Computed values

Heusler Ni2MnSn in Fm-3m, -2.25% biaxial strain in the (111) plane, other dimensions held
functional: MACE-MPA-0 (machine-learned potential)
strain energy Es: 16.89 meV atom⁻¹
average in-plane stress (tensile positive): -9.191 GPa

HfZrO4 in P-4m2, -0.8% biaxial strain in the (110) plane
functional: PET-OMAD-S (machine-learned potential)
strain energy Es: 1.766 meV atom⁻¹
average in-plane stress (tensile positive): -3.329 GPa